DFT results

According to r2SCAN meta-GGA, FeRu₅ (space group Amm2) (remark: metallic, and in good metals electrons carry most of the heat) has a bulk over shear modulus of 1.76, a longitudinal sound speed of 6.63 km/s, a transverse sound speed of 3.77 km/s, a mean sound speed of 4.19 km/s, a Debye temperature of 527 K and a minimum lattice thermal conductivity of 1.4 W/(m K). According to r2SCAN meta-GGA, Ag₂ZrF₆ (space group P2₁/c) has a bulk over shear modulus of 3.44, a longitudinal sound speed of 2.31 km/s, a transverse sound speed of 1.06 km/s, a mean sound speed of 1.19 km/s, a Debye temperature of 138 K and a minimum lattice thermal conductivity of 0.37 W/(m K). At the r²SCAN+rVV10 level, La9Bi5O5 (space group P4/n) (remark: metallic, and in good metals electrons carry most of the heat) shows a bulk over shear modulus of 2.11, a longitudinal sound speed of 3.87 km/s, a transverse sound speed of 2.08 km/s, a mean sound speed of 2.33 km/s, a Debye temperature of 230 K and a minimum lattice thermal conductivity of 0.49 W/(m K). According to r2SCAN meta-GGA, orthorhombic Gd₂TiO₅ has a bulk over shear modulus of 2.14, a longitudinal sound speed of 5.91 km/s, a transverse sound speed of 3.17 km/s, a mean sound speed of 3.54 km/s, a Debye temperature of 438 K and a minimum lattice thermal conductivity of 1.2 W/(m K). At the r²SCAN+rVV10 level, C₁₀H₂₄N₂O₂ (space group P2₁) shows a bulk over shear modulus of 2.09, a longitudinal sound speed of 4.21 km/s, a transverse sound speed of 2.27 km/s, a mean sound speed of 2.54 km/s, a Debye temperature of 389 K and a minimum lattice thermal conductivity of 1.3 W/(m K). At the r2SCAN meta-GGA level, η-carbide-type Zr₃Zn₃O (remark: metallic, and in good metals electrons carry most of the heat) shows a bulk over shear modulus of 1.69, a longitudinal sound speed of 5.72 km/s, a transverse sound speed of 3.29 km/s, a mean sound speed of 3.65 km/s, a Debye temperature of 434 K and a minimum lattice thermal conductivity of 1.1 W/(m K). According to r2SCAN meta-GGA, V₅Ru₂ (space group C2/m) (remark: metallic, and in good metals electrons carry most of the heat) has a bulk over shear modulus of 2.27, a longitudinal sound speed of 6.87 km/s, a transverse sound speed of 3.62 km/s, a mean sound speed of 4.05 km/s, a Debye temperature of 511 K and a minimum lattice thermal conductivity of 1.4 W/(m K). According to r2SCAN meta-GGA, Ba₃Rh₇Si₂ (space group R3̄m) (remark: metallic, and in good metals electrons carry most of the heat) has a bulk over shear modulus of 2.48, a longitudinal sound speed of 4.15 km/s, a transverse sound speed of 2.13 km/s, a mean sound speed of 2.38 km/s, a Debye temperature of 266 K and a minimum lattice thermal conductivity of 0.66 W/(m K). At the r2SCAN meta-GGA level, Ni₇ZnSb₂ (space group I4/mmm) (remark: metallic, and in good metals electrons carry most of the heat) shows a bulk over shear modulus of 2.94, a longitudinal sound speed of 5.04 km/s, a transverse sound speed of 2.44 km/s, a mean sound speed of 2.74 km/s, a Debye temperature of 342 K and a minimum lattice thermal conductivity of 0.97 W/(m K). According to r2SCAN meta-GGA, Nb2IrB2 (space group Immm) (remark: metallic, and in good metals electrons carry most of the heat) has a bulk over shear modulus of 1.78, a longitudinal sound speed of 6.83 km/s, a transverse sound speed of 3.87 km/s, a mean sound speed of 4.30 km/s, a Debye temperature of 558 K and a minimum lattice thermal conductivity of 1.5 W/(m K). At the r2SCAN meta-GGA level, AgTi₄(PO₄)₆ (space group P1̄) shows a bulk over shear modulus of 1.59, a longitudinal sound speed of 6.33 km/s, a transverse sound speed of 3.70 km/s, a mean sound speed of 4.11 km/s, a Debye temperature of 522 K and a minimum lattice thermal conductivity of 1.4 W/(m K). According to r2SCAN meta-GGA, Ti₃SnO (space group Pm3̄m) (remark: metallic, and in good metals electrons carry most of the heat) has a bulk over shear modulus of 1.80, a longitudinal sound speed of 6.18 km/s, a transverse sound speed of 3.49 km/s, a mean sound speed of 3.88 km/s, a Debye temperature of 470 K and a minimum lattice thermal conductivity of 1.2 W/(m K). According to r²SCAN+rVV10, Ti₂VTe₆ (space group C2/m) (remark: metallic, and in good metals electrons carry most of the heat) has a bulk over shear modulus of 1.68, a longitudinal sound speed of 3.10 km/s, a transverse sound speed of 1.78 km/s, a mean sound speed of 1.98 km/s, a Debye temperature of 197 K and a minimum lattice thermal conductivity of 0.41 W/(m K). According to r²SCAN+U, Mg3FeCr8O16 (space group P1) has a bulk over shear modulus of 2.55, a longitudinal sound speed of 7.93 km/s, a transverse sound speed of 4.03 km/s, a mean sound speed of 4.51 km/s, a Debye temperature of 615 K and a minimum lattice thermal conductivity of 1.9 W/(m K). At the r2SCAN meta-GGA level, Ti5Co6Pd (space group Cmmm) (remark: metallic, and in good metals electrons carry most of the heat) shows a bulk over shear modulus of 2.13, a longitudinal sound speed of 6.08 km/s, a transverse sound speed of 3.27 km/s, a mean sound speed of 3.65 km/s, a Debye temperature of 460 K and a minimum lattice thermal conductivity of 1.3 W/(m K). According to r²SCAN+rVV10, La₄AgSe₂S (space group P2/m) (remark: metallic, and in good metals electrons carry most of the heat) has a bulk over shear modulus of 2.46, a longitudinal sound speed of 4.13 km/s, a transverse sound speed of 2.12 km/s, a mean sound speed of 2.38 km/s, a Debye temperature of 233 K and a minimum lattice thermal conductivity of 0.51 W/(m K).